1. trigonal PdPtSbPb (P3m1, no. 156): PBE N(E) within ~0.2 eV of E$_{F}$ 0.480 states/eV per atom, avg. Fermi velocity v$_{F}$ 7.354 10⁵ m/s
2. trigonal Y$_{2}$Al$_{3}$BN$_{6}$ (P3m1, no. 156): PBE atomic volume 12.3 Å³/atom
3. trigonal Pb$_{2}$SbBr (P3m1, no. 156), (0001)-plane biaxial strain: +1.5%: r2SCAN out-of-plane strain normal to (0001) -1.956 %
4. Sc3InN4 (R-3m), at 10 GPa: PBEsol atomic volume 11.0 Å³/atom